Calculated properties

DFT-HSE06 predicts that monoclinic O12 V5 in C2 has a calculated band gap of 2.65 eV.

DFT-r2SCAN predicts that tetragonal C1 Mg2 Sc1 Sn1 in P4/mmm has a mean Bader charge (Sc) of 1.59 e, a mean Bader charge (Mg) of 1.61 e, a mean Bader charge (Sn) of -2.12 e and a mean Bader charge (C) of -2.68 e.

DFT-r2SCAN gives Pb4Ti2Ta2O13 in Imm2 a distance to the next valence band of 0.00 eV.

DFT-r2SCAN predicts that Zr6Pd5Cu in P-1 has a states at the Fermi level of 0.79 per eV per atom.

r²SCAN+rVV10 predicts that orthorhombic K2 P2 Pd1 in Cmcm has a shear modulus of 14.8 GPa, a Young's modulus of 37.8 GPa, a Poisson ratio of 0.27, a density of 3.19 g/cm³, a hydrostatic bulk modulus of 27.7 GPa and a universal anisotropy index of 1.2. In experiments on K2 P2 Pd1 (Cmcm), the density is 3.142 g/cm³ (K2PdAs2 type, X-ray).

DFT-r2SCAN gives hexagonal Ir3 Rh3 V2 in P-6m2 a calculated band gap of 0.00 eV.

r²SCAN+U gives triclinic Co7 Li9 O16 in P-1 a volume of 8.0 Å³/atom.

DFT-HSE06 predicts that rhombohedral Cl6 Hg2 K1 Li1 in R-3 has a calculated band gap of 3.88 eV.